{"formula": "CuAu-type InGaAs2", "case": "C dopant on an As site, In and Ga in alternate (001) planes (the real alloy is mostly random), charge -1, C2v symmetry, local vibrational mode: the 2nd highest of 3", "xc": "r²SCAN", "mode kinetic energy fraction on the defect C": 0.94, "vibration angle of the defect's C atom with respect to the c-axis [°]": 0}
{"formula": "orthorhombic zirconia", "sg": "Pca21", "case": "B dopant on an O site, Wyckoff 4a site, coordinated by 4 Zr and 3 O, mean neighbour distance 2.35 Å", "xc": "G0W0 from r2SCAN + r2SCAN relaxation energies", "remark": "the host's gap may be too narrow; not converged with the cell's size; not checked against measurements", "(+3/+1) level relative to the valence band maximum [eV]": 3.90}
{"formula": "gas-phase abstraction TS for Al(CH3)2Cl + H → Al(CH3)2 + HCl", "case": "on the doublet potential energy surface", "xc": "ωB97X-D3(BJ)", "absolute value of the imaginary frequency [cm⁻¹]": 276, "aluminum–hydrogen interatomic distance for the additional bond joining the reactants [Å]": 2.20, "Mayer bond order of the additional Al–H bond between the two reactants": 0.21, "Hirshfeld group charge Q of the atoms originating from the first reactant [e]": -0.08, "excess of spin-up over spin-down electrons on the first reactant's atoms": 0.90}
{"formula": "amorphous In-Zn oxide (In:Zn = 1:5)", "case": "O atom (bonded to 2 In and 2 Zn at 2.02 to 2.26 Å), defect-free, quenched sample 2", "xc": "r²SCAN", "remark": "such values missed their lab check; a learned potential made the glass", "¹⁷O QCC (C_Q) [MHz]": 3.20, "ηQ": 0.73}
{"formula": "hydroxylated hexagonal La2O3(0001) with a surface OH concentration of 10.0 × 10¹⁴ cm⁻²", "case": "reaction O-H* + ZrCp(NMe2)3 → O-Zr(C5H5)(NMe2)2* + HNMe2 (first ligand exchange), A = 1.20 nm² per surface cell", "xc": "transition-state theory on HSE06-D3(BJ)//r2SCAN+rVV10", "remark": "r2SCAN+rVV10 missed its lab check on barriers", "log10(k/s⁻¹) from the adsorbed state at 100 °C": 9.7, "log10(k/s⁻¹) from the adsorbed state at 200 °C": 10.3, "log10(k/s⁻¹) from the adsorbed state at 300 °C": 10.6, "log10(k/s⁻¹) from the adsorbed state at 400 °C": 10.9}
{"formula": "amorphous 3:1:2 indium-gallium-zinc oxide", "case": "O atom (bonded to 2 In and 2 Zn at 2.01 to 2.28 Å), defect-free, melt-quenched sample 7", "xc": "r2SCAN with semicore states", "remark": "such values missed their lab check; a learned potential made the glass", "¹⁷O QCC (C_Q) [MHz]": -1.51}
{"formula": "amorphous Ga-Zn oxide (Ga:Zn = 2:1)", "case": "O atom (neighbours Ga at 1.81 Å (which has 4 O), Ga at 1.84 Å (4 O), Zn at 2.04 Å (4 O)), defect-free, quenched sample 1", "xc": "LAK ΔSCF on r2SCAN geometries", "remark": "not checked against measurements; a learned potential made the glass", "core-electron binding energy shift ΔCEBE of O 1s from the O mean in the defect-free film [eV]": 0.11}
{"formula": "CH3C(CH)NCHCHNC(CH3)CH3 adsorbed on the Al/Ni termination of NiAl(110)", "xc": "RPBE//rev-vdW-DF2", "remark": "the same calculation in rev-vdW-DF2 missed its lab check", "formation energy E_f with respect to gaseous CH4, NH3 and H2 [eV]": 11.35}
{"formula": "MoCl4 on NH-precovered Mo(110) (10.7 NH/nm²)", "case": "in-plane cell area 1.12 nm²", "xc": "r2SCAN+rVV10//rev-vdW-DF2", "remark": "the same calculation in rev-vdW-DF2 missed its lab check on clean surfaces; the layer rearranges into a higher form than its reference, and a lower one may exist; an adsorbed state may be short-lived; it may split as it lands", "ΔΔE_ads vs. clean surface (positive = weaker binding) [eV]": 3.42}
{"formula": "3C-SiC (space group F-43m) doped with 1.5×10²¹ cm⁻³ N occupying 3.12% of the C sites", "case": "neutral dopants on a regular lattice, r2SCAN cell of the dopant-free crystal, SOC off", "xc": "TASK on r2SCAN geometries", "remark": "not checked against measurements", "EF − E_CBM [eV]": 0.672}
{"formula": "hydrogen interstitial defect in a-In-Zn-O, In/Zn = 1/1", "case": "averaged over sites", "xc": "HSE", "remark": "a learned potential made the glass; not checked against measurements; in r2SCAN it would probably ionise first at some sites; a larger cell would probably lower r2SCAN's barrier at some sites", "lowest elementary-step migration energy of metal-bound H to another metal, charge -1 [eV]": 0.81}
{"formula": "CdHfO3 (perovskite)", "case": "zero-stress R3c structure, apc ≤ bpc ≤ cpc, single domain, fixed strain, T = 0 K", "xc": "LDA", "remark": "not checked against measurements", "static dielectric constant ε0 in the a direction": 23.7, "static dielectric tensor component εbb": 23.7, "c-axis static dielectric constant": 23.7}
{"formula": "the reaction Rh(C2H4)* → Rh* + C2H4* on Rh(211)", "xc": "harmonic transition-state theory on RPBE//rev-vdW-DF2", "remark": "the saddle is mainly another motion than the bond's breaking", "base-10 logarithm of the forward reaction rate constant in s⁻¹ at 200 °C": 4.9, "base-10 logarithm of the forward reaction rate constant in s⁻¹ at 300 °C": 6.2, "base-10 logarithm of the forward reaction rate constant in s⁻¹ at 400 °C": 7.1, "log10 of the reverse rate constant in s⁻¹ at 300 °C, per site at unit coverages": 7.5}
{"formula": "pristine surface of amorphous InGaZnO4", "case": "reacted Si2Cl6 (split into Cl5Si2 (on O and Zn) and Cl (on Ga)), θ = 0.86 nm⁻²", "xc": "r2SCAN on r2SCAN+rVV10 geometries", "remark": "one small patch, and a learned potential made the glass; other products may be lower", "ΔE_vac relative to the adsorbate-free surface [eV]": -0.17}
{"formula": "free pair of neutral hydrogen and strontium atoms", "case": "lowest-lying state found, measured from the free-atom dissociation limit", "xc": "scalar-relativistic LDA", "remark": "not checked against measurements", "V(r = 0.05 Å) [eV]": 7320.5, "V(r = 0.07 Å) [eV]": 4588.2, "V(r = 0.1 Å) [eV]": 2695.0, "V(r = 0.125 Å) [eV]": 1878.8, "V(r = 0.15 Å) [eV]": 1367.1, "V(r = 0.2 Å) [eV]": 790.1}
{"formula": "reactant complex of the gas-phase oxidative addition Ru(C2H5)Cp(CO) + HCl → RuH(C2H5)CpCl(CO)", "case": "2S+1 = 1", "xc": "PW6B95-D3(BJ)//ωB97X-D3(BJ)", "remark": "not checked against measurements", "H_rel (298 K, separated reactants as zero) [kJ/mol]": -26.3}
{"formula": "zinc-blende BP", "sg": "F-43m", "case": "Ga on B's site", "xc": "r²SCAN", "QTAIM charge of the Ga atom with the defect in the 0 charge state [e]": 0.80}
{"formula": "amorphous Al2O3 film surface with an areal OH density of 7.2/nm²", "case": "reaction O-[C4H12NSi]* + AlMe2(OiPr) → O-AlMe(OiPr)* + [C4H12NSi]Me (AlMe2(OiPr) = isopropoxodimethylaluminium) at a full inhibitor layer of bis(dimethylamino)dimethylsilane (bound by SiMe2(NMe2)2 + H* → SiC4H12N* + C2H7N; 1.8 per nm²), 10 Pa gas pressure, 1.11 nm² cell", "xc": "transition-state theory on HSE06-D3(BJ)//r2SCAN+rVV10", "remark": "not checked against measurements; one patch of a glass that a learned potential made; the slab has a lower form; with estimated vibrations", "decadic logarithm of the rate coefficient in s⁻¹ for reaction out of the adsorbed state at 250 °C": -12.9}
{"formula": "clean TiN(100)", "case": "reaction [C2H3O2]* + Mo(PhEt)2 → [C2H3O2]Mo(PhEt)* + PhEt (Mo(PhEt)2 = bis(ethylbenzene)molybdenum) at a full inhibitor layer of acetic acid (bound by AcOH → C2H3O2* + ½ H2; 5.6 per nm²), A = 1.78 nm² per cell", "xc": "rev-vdW-DF2//r2SCAN+rVV10", "remark": "not checked against measurements; a spectator ligand has slipped on or left its metal; an unconfirmed saddle", "ΔETS (vs. separated reactants) [eV]": 3.32, "activation energy from the adsorbed state [eV]": 3.72}
{"formula": "single Bi atom on freestanding pristine monolayer 1T-TiS2", "xc": "r2SCAN+rVV10", "remark": "not checked against measurements; assumes that the spin changes freely", "cross-layer diffusion barrier starting at the landing site [eV]": 3.80}
{"formula": "amorphous In-Ga-Zn oxide (In:Ga:Zn = 1:4:1)", "case": "O atom (bonded to 1 In and 2 Ga; 3.68 Å from the defect) at interstitial H (charge -1; as a hydroxyl; nearest metals Ga at 2.4 Å, Ga at 2.5 Å, In at 2.6 Å, Ga at 2.7 Å and In at 2.9 Å)", "xc": "LAK on r2SCAN geometries", "remark": "such values missed their lab check; a learned potential made the glass; metals trap two of the electrons, and in HSE06 such forms are almost never as stable as charge +1; includes a lasting rearrangement of the glass", "¹⁷O QCC (C_Q) [MHz]": 4.99}
{"formula": "Si DB backed by three Si atoms near the Si(001)/HfO2 interface", "case": "0.6 Å below the upper HfO2/Si(001) interface (interface 1), in the Si", "xc": "TASK", "remark": "one site in one model; the same calculation in HSE06 failed its lab check", "0/-1 trap level above the silicon valence band edge [eV]": 0.73}
{"formula": "gas-phase reaction TiCl4(NH3) → TiCl4 + NH3", "xc": "a collision-limit estimate on ωB97M-V//PBE0-D3(BJ)", "remark": "not checked against measurements", "maximum possible log10 k∞ at 200 °C, k∞ in s⁻¹": 10.0, "maximum possible log10 k∞ at 300 °C, k∞ in s⁻¹": 11.2, "maximum possible log10 k∞ at 400 °C, k∞ in s⁻¹": 12.1}
{"formula": "Cl-atom loss on electron ionization of gaseous GaCl3(PH3) (products: GaCl2(PH3)⁺ + Cl + 2 e⁻)", "xc": "B2GP-PLYP-D3(BJ)//ωB97X-D3(BJ)", "remark": "not checked against measurements", "thermochemical reaction threshold ΔE(0 K) [eV]": 11.01}